{"formula": "gallium arsenide", "case": "Ga antisite on the As site (Ga(As)), charge +1, spin 3/2, about Td symmetry, nucleus: As with 4 Ga at 2.45 to 2.46 Å, 6.94 Å from the atom with the most spin, mean of 12 alike", "xc": "r2SCAN on HSE06 geometries", "remark": "the ground state is unsure", "⁷⁵As nuclear quadrupole coupling constant [MHz]": -1.49, "Voronoi atomic spin population ρ [electrons]": 0.003}
{"formula": "alpha-quartz silica", "case": "As–Mg complex (As(Si)–Mg(Si)), charge 0, spin 1/2, about C1 symmetry, nucleus: As with 4 O at 1.62 to 1.70 Å, part of the defect, 4.19 Å from the atom with the most spin", "xc": "r2SCAN on HSE06 geometries", "remark": "HSE06, which gave the structure, may spread the hole too far", "⁷⁵As nuclear quadrupole coupling constant [MHz]": -84.7, "Voronoi atomic spin population ρ [electrons]": 0.000}